Relaxed structures from a DFT study of the reaction SiH4* → SiH3* + H* on Si-terminated TaSi2(10-12) precovered with 6.5 I per nm²

They can include metastable forms and reference structures, such as a clean host or a free molecule. Learned potentials proposed many of the starting structures, and made any amorphous part.

A slab (I10Si60Ta27), relaxed in rev-vdW-DF2 with the first 45 atoms held:
97
Lattice="14.3049 0 0 -4.6427 10.6756 0 0 0 22.5" pbc="T T F"
Si 10.787 1.638 6
Si 6.519 2.264 6.038
Si -0.298 5.197 6
Si 9.74 5.822 6.038
Si 2.923 8.755 6
Si -1.344 9.381 6.038
Si 13.721 0.529 6.488
Si 2.636 4.087 6.488
Si 5.857 7.646 6.488
Ta 8.317 0.564 6.88
Si 4.068 1.101 6.86
Ta 11.538 4.123 6.88
Si 7.289 4.66 6.86
Ta 0.454 7.681 6.88
Si 10.509 8.218 6.86
Ta 0.257 3.004 7.31
Ta 3.478 6.563 7.31
Ta 6.698 10.121 7.31
Ta 1.67 0.107 7.74
Ta 4.891 3.665 7.74
Ta 8.112 7.224 7.74
Si 9.069 3.049 7.759
Si -2.015 6.607 7.759
Si 1.205 10.166 7.759
Si 12.182 1.921 8.132
Si 1.098 5.48 8.132
Si 4.319 9.038 8.132
Si 6.761 2.045 8.581
Si 2.493 2.671 8.62
Si 9.981 5.604 8.581
Si 5.714 6.229 8.62
Si -1.103 9.162 8.581
Si 8.935 9.788 8.62
Si 9.695 0.936 9.069
Si -1.389 4.494 9.069
Si 1.831 8.053 9.069
Si 0.042 1.508 9.442
Si 3.263 5.067 9.442
Si 6.483 8.625 9.442
Ta 4.291 0.971 9.461
Ta 7.512 4.53 9.461
Ta 10.733 8.088 9.461
Ta 10.536 3.411 9.891
Ta -0.548 6.97 9.891
Ta 2.672 10.528 9.891
Ta 11.948 0.526 10.272
Si 5.046 3.439 10.312
Ta 0.866 4.095 10.348
Si 8.284 7.022 10.307
Ta 4.092 7.638 10.277
Si -2.82 10.591 10.329
Si 8.177 2.309 10.692
Si 11.354 5.878 10.697
Si 0.32 9.434 10.69
Si 1.724 6.692 11.116
Si 4.927 10.223 11.13
Si 12.783 3.109 11.241
Si 5.928 6.009 11.197
Si 9.129 9.59 11.235
Si 2.634 2.455 11.282
Si 5.704 1.355 11.722
Si 8.921 4.953 11.716
Si -2.135 8.49 11.733
Ta 3.556 5.025 11.948
Ta 0.215 1.407 12.026
Ta 6.701 8.545 11.963
Si -0.835 5.455 12.062
Si 2.62 8.989 12.088
Si 10.383 1.857 12.176
Ta 6.586 3.809 12.35
Ta 3.385 0.218 12.37
Ta 9.78 7.4 12.391
Si 12.169 0.198 12.89
Ta 7.963 0.854 12.859
Ta 11.116 4.442 12.946
Si 4.428 7.452 12.873
Ta 0.177 7.947 12.856
Si 1.253 4.875 12.97
Si 4.251 2.822 13.079
Si 7.437 6.38 13.095
Si -3.633 9.931 13.141
Si 8.848 3.192 13.548
Si -2.247 6.775 13.51
Si 1.084 10.279 13.501
Si 5.068 9.756 13.694
Si 12.416 2.357 13.832
Si 2.349 6.785 13.928
I 0.775 2.88 14.571
I 6.576 5.065 15.097
I 9.608 8.624 15.102
I 3.955 1.183 15.208
I -0.908 7.643 15.516
I 8.235 1.666 15.664
I 10.741 4.829 15.792
I 5.316 8.9 16.086
I 12.233 1.327 16.207
I 2.652 5.944 16.301
